{"compound": "tetragonal AgMn2Hf3", "space_group": "P4/mmm", "system": "(110)-oriented surface, slab thickness = 8.8 Å", "method": "GGA-PBEsol", "density of states within about 0.2 eV of the Fermi level [states/eV per atom]": 1.054, "spin polarisation near the Fermi level [%]": -39.23, "largest spin moment on one atom [μB]": 1.655}
{"compound": "trigonal ordered PtS0.75Te1.25", "space_group": "P3m1", "system": "V(Pt)^{0} (site 4 of 4), 36-atom supercell", "method": "TASK", "density of states within about 0.4 eV of the Fermi level [states/eV per atom]": 0.330}
{"compound": "rhombohedral SnPbSe2", "space_group": "R-3m", "method": "HSE", "calculated band gap [eV]": 0.2}
{"compound": "monoclinic WBaO4", "space_group": "C2/c", "system": "P(O), 1 out of 16", "method": "r²SCAN", "substitution energy [eV]": 6.1}
{"compound": "PtY2Te", "system": "(11-20) film, thickness: approx. 12 Å, indexing: ordered cell, substitution: Pd for outermost Pt", "method": "GGA-PBEsol", "remark": "doubtful: the average over energy may be far from the value at the Fermi level itself, and can even change the other way", "density of states within about 0.2 eV of the Fermi level [states/eV per atom]": 0.411}
{"compound": "EuBi2O4Cl", "space_group": "P4/mmm", "system": "neutral Eu vacancy, 32-atom cell, from the pure elements", "method": "MACE-MPA-0 (machine-learned potential)", "defect formation energy [eV]": 10.9}
{"compound": "cubic Sc6Si2C", "space_group": "Fm-3m", "system": "(111)-oriented surface, slab thickness = 15.0 Å", "method": "HSE12s", "density of states within about 0.2 eV of the Fermi level [states/eV per atom]": 0.796}
{"compound": "orthorhombic perovskite ScYO3", "system": "Re(Sc), 1 out of 8", "method": "r²SCAN", "remark": "doubtful: two programs disagree under PBEsol", "largest spin moment on one atom [μB]": 1.197}
{"compound": "tetragonal IrRuLaP2", "space_group": "I-4m2", "method": "r²SCAN", "volume [Å³/atom]": 18}
{"compound": "tetragonal AlZnCu2Te4", "space_group": "I-42m", "system": "Cl(Te), 1 out of 16", "method": "vdW-DF3-opt1", "remark": "doubtful: it includes the strain energy of another functional's geometry", "substitution energy [eV]": -0.9}
{"compound": "NbRh", "space_group": "Pmma", "system": "(110) surface, 5.1 Å film", "method": "HSEsol", "remark": "doubtful: it includes the strain energy of another functional's geometry", "surface energy [J/m2]": 2.7}
{"compound": "FePdPt3", "space_group": "P-1", "method": "EAM (force field)", "volume [Å³/atom]": 14}
{"compound": "monoclinic GaAl3In2Se6", "space_group": "Cm", "method": "HSE06+D3", "energy of mixing from InGa2Se3 and InAl2Se3 in the C2/m structure [meV/atom]": -8.261}
{"compound": "beta-Mo2HfO8", "system": "vanadium-for-Mo substitution, 1 out of 8", "method": "HSE", "calculated widest gap near the Fermi level [eV]": 2.216, "calculated gap between filled and empty levels [eV]": 2.216, "net spin moment of the cell [μB]": 1, "largest spin moment on one atom [μB]": 0.802}
{"compound": "PdNi2Au3Sn6", "space_group": "P-3m1", "system": "(10-10) surface, 7.1 Å film", "method": "HSE", "remark": "doubtful: it includes the strain energy of another functional's geometry", "surface energy [J/m2]": 0.9}
{"compound": "cubic RuScK2O6", "space_group": "Fm-3m", "system": "Sc(K)^{0}, 40-atom supercell", "method": "r²SCAN", "density of states within about 0.4 eV of the Fermi level [states/eV per atom]": 0.459}